Simulation summary

* HexSH adsorbed on amorphous SiO2 with 4.1 OH per nm², non-dissociative adsorption, θ = 0.69 nm⁻²: ωB97M-V//r²SCAN+rVV10 (remark: the same calculation in r2SCAN+rVV10 missed its lab check; one small patch, and a learned potential made the glass; the surface is metastable, as it has a lower form) adsorption energy, defined as E(adsorbate/surface) − E(surface) − E(free adsorbate) -1.06 eV
* W(CO)6 on AlN(0001) where each top Al atom carries either NH2 (three in four) or NH3 (one in four), non-dissociative adsorption, θ = 1.00 nm⁻²: rev-vdW-DF2//r²SCAN+rVV10 (remark: not checked against measurements; the slab has an unscreened polarization field) adsorption energy, defined as E(adsorbate/surface) − E(surface) − E(free adsorbate) -0.37 eV
* Br-precovered Mo(110) (5.3 Br per nm²) with adsorbed CH3CH2OH, simulation cell of 1.12 nm² in the surface plane: r²SCAN+rVV10//rev-vdW-DF2 (remark: the same calculation in rev-vdW-DF2 missed its lab check on clean surfaces; the layer rearranges into a higher form than its reference, and a lower one may exist) energy of adsorption (negative = exothermic) -0.90 eV, adsorption energy difference from the bare surface (positive if weaker) 0.18 eV
* SiMeCl3 adsorbed on amorphous Al2O3 with 7.2 OH per nm², non-dissociative adsorption, θ = 0.90 nm⁻²: RPBE-D3//r²SCAN+rVV10 (remark: not checked against measurements; one small patch, and a learned potential made the glass; the surface is metastable, as it has a lower form; at best metastable, as a reacted form is lower in r2SCAN+rVV10; a bond of the surface opens) adsorption energy, defined as E(adsorbate/surface) − E(surface) − E(free adsorbate) -0.52 eV